Simulation summary

gaseous Fe(CO), name: carbonyliron / ωB97M-V//ωB97X-D3(BJ) (remark: spin-contaminated) / Fe 4s character of the added electron's orbital in the geometry-optimised anion 60 % / C 2s character of the added electron's orbital in the geometry-optimised anion 11 % / Fe 3d character of the added electron's orbital in the geometry-optimised anion 4 % / residual weight of the relaxed anion's extra-electron orbital after projecting out the occupied free-atom shells 25 % / rms radius of the added electron's orbital at the anion equilibrium geometry 2.1 Å